First-principles data

Q: What does HSE06 ΔSCF on r2SCAN+rVV10 geometries give for a surface Hf atom (bonded to 6 O, and to F of the adsorbate; 3.1 Å below the adsorbate-free surface's top heavy atom) beside intact adsorbed XeF2 on amorphous HfO2 with 6.7 OH per nm² (coverage 0.84 per nm²) (remark: its lab check passed, but had no case like this; one small patch, and a learned potential made the glass; at best metastable, as a reacted form is lower; less sure for a transition metal in a compound)?
A: The ΔE<sub>B</sub>(Hf 4f7/2) relative to the substrate line is 0.45 eV.